DFT results

P21/c HfO₂ with 9.38% of the cations replaced by La and 9.38% by P, stress-free, one quasi-random Hf26La3P3O64 cell | LDA (remark: not checked against measurements) | average high-frequency dielectric constant ε∞: 4.77
polar Pca2₁ phase of ZrO₂ with 18.8 cat.% Bi and compensating vacancies on 4.69% of O sites, stress-free, one quasi-random Zr26Bi6O61 cell | r2SCAN (remark: not checked against measurements; a more distorted form of the stress-free polar phase is lower) | average high-frequency dielectric constant ε∞: 5.25
Ba/Nb co-doped tetragonal HfO₂ (P42/nmc) with 3.12% Ba and 6.25% Nb on the cation sites, stress-free, one quasi-random Hf29Nb2BaO64 cell | r2SCAN (remark: not checked against measurements; the tetragonal cell is distorted, and is tetragonal only on average) | average high-frequency dielectric constant ε∞: 4.83
polar Pca2₁ HfO₂ with cation-site fractions of 12.5% Y and 12.5% Nb, stress-free, one quasi-random Hf24Y4Nb4O64 cell | r2SCAN+rVV10 (remark: not checked against measurements) | average high-frequency dielectric constant ε∞: 4.88
t-Hf₀.₅Zr₀.₅O₂:Ni (P42/nmc) with 6.25% Ni on the cation sublattice and 3.12% charge-compensating V_O on the O sublattice, stress-free, one quasi-random Hf15Zr15Ni2O62 cell | HSE06 (remark: not checked against measurements; the tetragonal cell is distorted, and is tetragonal only on average) | average high-frequency dielectric constant ε∞: 4.51
t-ZrO₂:Ga (P42/nmc) with 6.25% Ga on the cation sublattice and 1.56% charge-compensating V_O on the O sublattice, clamped to the polar phase's (111) plane at +3% biaxial strain, in its own lowest orientation, one quasi-random Zr30Ga2O63 cell | LDA (remark: not checked against measurements; the tetragonal cell is distorted, and is tetragonal only on average) | average high-frequency dielectric constant ε∞: 5.39
Pca21-phase HfO₂ with Zr on 50% of cation sites, the Zr dopants taking adjacent cation planes normal to the polar phase's c axis in succession, stress-free, Hf16Zr16O64 cell | r2SCAN+rVV10 (remark: not checked against measurements) | average high-frequency dielectric constant ε∞: 4.90
ZrO₂:Sm (12.5 cat%) in the monoclinic P21/c phase with compensating V_O on 3.12% of sites, stress-free, one quasi-random Zr28Sm4O62 cell | r2SCAN+rVV10 (remark: not checked against measurements) | average high-frequency dielectric constant ε∞: 4.76
Al- and F-doped o-Hf₀.₅Zr₀.₅O₂ (Pca2₁), Al on 12.5% of cation sites and F on 6.25% of anion sites, stress-free, one quasi-random Hf14Zr14Al4O60F4 cell | HSE06 (remark: not checked against measurements; a more distorted form of the stress-free polar phase is lower) | average high-frequency dielectric constant ε∞: 4.26
Hf₀.₅Zr₀.₅O₂:Tm (18.8 cat%) in the monoclinic P21/c phase with compensating V_O on 4.69% of sites, stress-free, one quasi-random Hf13Zr13Tm6O61 cell | r2SCAN+rVV10 (remark: not checked against measurements) | average high-frequency dielectric constant ε∞: 4.51
charge-compensated La/Al co-doped polar orthorhombic ZrO₂ (Pca2_1) with La on 3.12% and Al on 3.12% of cation sites and vacancies on 1.56% of O sites, stress-free, one quasi-random Zr30LaAlO63 cell | r2SCAN (remark: not checked against measurements) | average high-frequency dielectric constant ε∞: 4.98
polar orthorhombic Hf₀.₅Zr₀.₅O₂ (space group 29) with a cation-site Ce fraction of 25%, stress-free, one quasi-random Hf12Zr12Ce8O64 cell | r2SCAN (remark: not checked against measurements) | average high-frequency dielectric constant ε∞: 5.40
Hf₀.₅Zr₀.₅O₂:Bi (18.8 cat%) in the monoclinic P21/c phase with compensating V_O on 4.69% of sites, stress-free, one quasi-random Hf13Zr13Bi6O61 cell | PBEsol (remark: not checked against measurements) | average high-frequency dielectric constant ε∞: 5.40
Sn-doped m-ZrO₂ (P21/c), 6.25 cat% Sn, stress-free, one quasi-random Zr30Sn2O64 cell | HSE06 (remark: not checked against measurements) | average high-frequency dielectric constant ε∞: 4.49
charge-compensated Y/Si co-doped polar orthorhombic HfO₂ (Pca2_1) with Y on 12.5% and Si on 6.25% of cation sites and vacancies on 3.12% of O sites, stress-free, one quasi-random Hf26Y4Si2O62 cell | HSE06 (remark: not checked against measurements; the polar phase is strongly distorted) | average high-frequency dielectric constant ε∞: 4.14
monoclinic (P21/c) ZrO₂ with Al on 12.5% and Ti on 6.25% of cation sites and compensating vacancies on 3.12% of O sites, stress-free, one quasi-random Zr26Al4Ti2O62 cell | r2SCAN+rVV10 (remark: not checked against measurements) | average high-frequency dielectric constant ε∞: 4.68
t-ZrO₂:La (P42/nmc) with 12.5% La on the cation sublattice and 3.12% charge-compensating V_O on the O sublattice, stress-free, one quasi-random Zr28La4O62 cell | HSE06 (remark: not checked against measurements; the tetragonal cell is distorted, and is tetragonal only on average) | average high-frequency dielectric constant ε∞: 4.63
t-phase ZrO₂ (P42/nmc) doped with 12.5% Y (cation-site basis) and 6.25% F (anion-site basis), stress-free, one quasi-random Zr28Y4O60F4 cell | r2SCAN (remark: not checked against measurements; the tetragonal cell is distorted, and is tetragonal only on average) | average high-frequency dielectric constant ε∞: 4.80
Sc- and F-doped o-ZrO₂ (Pca2₁), Sc on 6.25% of cation sites and F on 3.12% of anion sites, stress-free, one quasi-random Zr30Sc2O62F2 cell | PBEsol (remark: not checked against measurements) | average high-frequency dielectric constant ε∞: 5.41
t-phase (P42/nmc) ZrO₂ with Ga and Sc dopants on 3.12% and 3.12% of the cation sites and compensating vacancies on 1.56% of the O sublattice, stress-free, one quasi-random Zr30GaScO63 cell | LDA (remark: not checked against measurements) | average high-frequency dielectric constant ε∞: 5.53
polar Pca2₁ HfO₂ with cation-site fractions of 6.25% Y and 6.25% Ta, stress-free, one quasi-random Hf28Y2Ta2O64 cell | LDA (remark: not checked against measurements) | average high-frequency dielectric constant ε∞: 5.19
t-phase HfO₂ (P42/nmc) doped with 3.12% V (cation-site basis) and 1.56% N (anion-site basis), stress-free, one quasi-random Hf31VO63N cell | r2SCAN+rVV10 (remark: not checked against measurements; the tetragonal cell is distorted, and is tetragonal only on average) | average high-frequency dielectric constant ε∞: 4.82
monoclinic (P21/c) ZrO₂ with La on 12.5% and Ti on 6.25% of cation sites and compensating vacancies on 3.12% of O sites, stress-free, one quasi-random Zr26La4Ti2O62 cell | HSE06 (remark: not checked against measurements) | average high-frequency dielectric constant ε∞: 4.50
polar orthorhombic (Pca21) Hf0.5Zr0.5O2 with Pb on 3.12% of the cation sites and compensating vacancies on 1.56% of the O sites, stress-free, one quasi-random Zr16Hf15PbO63 cell | r2SCAN (remark: not checked against measurements) | average high-frequency dielectric constant ε∞: 4.94
monoclinic (P21/c) HfO2 with Ga on 12.5% of the cation sites and Nb on 12.5% of the cation sites, stress-free, one quasi-random Hf24Ga4Nb4O64 cell | HSE06 (remark: not checked against measurements) | average high-frequency dielectric constant ε∞: 4.42
polar Pca2₁ phase of Hf₀.₅Zr₀.₅O₂ with 6.25 cat.% Mn and compensating vacancies on 3.12% of O sites, stress-free, one quasi-random Hf15Zr15Mn2O62 cell | r2SCAN (remark: not checked against measurements) | average high-frequency dielectric constant ε∞: 4.83
monoclinic (P21/c) ZrO₂ with La on 6.25% and Ce on 3.12% of cation sites and compensating vacancies on 1.56% of O sites, stress-free, one quasi-random Zr29La2CeO63 cell | LDA (remark: not checked against measurements) | average high-frequency dielectric constant ε∞: 5.37
tetragonal (P42/nmc) ZrO2 with Al on 9.38% of the cation sites and V on 9.38% of the cation sites, stress-free, one quasi-random Zr26Al3V3O64 cell | PBEsol (remark: not checked against measurements; the tetragonal cell is distorted, and is tetragonal only on average; the cell is held, and may deform if free) | average high-frequency dielectric constant ε∞: 5.62
monoclinic (P21/c) HfO2 with Sc on 6.25% of the cation sites and compensating vacancies on 1.56% of the O sites, stress-free, one quasi-random Hf30Sc2O63 cell | HSE06 (remark: not checked against measurements) | average high-frequency dielectric constant ε∞: 4.23
charge-compensated La/Gd co-doped polar orthorhombic ZrO₂ (Pca2_1) with La on 3.12% and Gd on 3.12% of cation sites and vacancies on 1.56% of O sites, stress-free, one quasi-random Zr30LaGdO63 cell | HSE06 (remark: not checked against measurements) | average high-frequency dielectric constant ε∞: 4.64
Si-doped m-HfO₂ (P21/c), 9.38 cat% Si, stress-free, one quasi-random Hf29Si3O64 cell | PBEsol (remark: not checked against measurements) | average high-frequency dielectric constant ε∞: 4.83
ZrO₂:Nd (18.8 cat%) in the monoclinic P21/c phase with compensating V_O on 4.69% of sites, stress-free, one quasi-random Zr26Nd6O61 cell | PBEsol (remark: not checked against measurements) | average high-frequency dielectric constant ε∞: 5.08